Q: What does r2SCAN+rVV10 give for the reaction GeH3Cl(g) → GeH3* + Cl* (dissociative adsorption) at the two atoms of one dimer (bare Si and bare Si) on otherwise H-covered Si(001)-2×1 (2.36 nm² cell) (remark: not checked against measurements)?
A: The adsorption energy prior to reaction (negative values indicate binding) is -0.55 eV and the reaction energy ΔE (separated reactants → product) is -2.87 eV.

Q: What does rev-vdW-DF2//r2SCAN+rVV10 give for the reaction O-Ru(C5H5)(CO)2* + H2O → O-Ru(OH)(CO)2* + CpH (co-reactant's ligand exchange; following O-H* + RuCpEt(CO)2 → O-Ru(C5H5)(CO)2* + C2H6; the grafted Ru is bonded to one O of the surface) on silanol-terminated SiO<sub>2</sub>(101) in the α-cristobalite structure, α<sub>OH</sub> = 4.9 OH/nm² (single silanols only) (1.63 nm² simulation cell) (remark: not checked against measurements)?
A: The adsorption energy prior to reaction, negative for binding is -0.63 eV, the energy of reaction between isolated reactants and isolated products is 2.26 eV, the best-site reaction energy including product desorption, from separated reactants to separated products (best of the sites found) is 1.50 eV, the ΔE<sub>rxn</sub> from the separated reactants to the adsorbed products, prior to desorption is 0.59 eV and the desorption energy of the volatile product is 1.67 eV.